Mg2ZnO3 (space group P-3m1); r2SCAN; bulk modulus B: 175 GPa
alpha-S₃Sm₂; r2SCAN; bulk modulus B: 83 GPa
MoO₃Y (space group Pnma, no. 62); r²SCAN+U; bulk modulus B: 186 GPa
MgSTeZn (space group R3m, no. 160); r²SCAN+rVV10; bulk modulus B: 54 GPa
AlRe₃Ti₄ (space group Pmmm, no. 47); r2SCAN; bulk modulus B: 204 GPa
CdHfO₃ (space group R-3, no. 148); r2SCAN; bulk modulus B: 157 GPa
As₃Ga₅Te₃ (space group Cm, no. 8); r2SCAN; bulk modulus B: 49 GPa
AsNiSe (space group P2₁3, no. 198); r²SCAN+rVV10; bulk modulus B: 115 GPa
ReRu (space group P-6m2, no. 187); r2SCAN; bulk modulus B: 370 GPa
Ca₃N₃V (space group Cmcm, no. 63); r2SCAN; bulk modulus B: 94 GPa
Hf2PtN (space group Cmcm); r2SCAN; bulk modulus B: 220 GPa
Tm3GaC (space group Pm-3m); r2SCAN; bulk modulus B: 93 GPa
Mn3FeRh2As3 (space group Amm2); r2SCAN; bulk modulus B: 124 GPa
LuO₃V perovskite; r²SCAN+U; bulk modulus B: 204 GPa
NiO₃Sr (space group Pm-3m, no. 221); r2SCAN; bulk modulus B: 159 GPa
AlNi₃Sc₃ (space group Cmcm, no. 63); r2SCAN; bulk modulus B: 112 GPa